compound  space group  functional  alloy formation enthalpy from the Pm parent compounds Cd4SSe3 and Hg4SSe3 [meV atom⁻¹]
CdHg3SSe3  Pm  r2SCAN+rVV10  3.029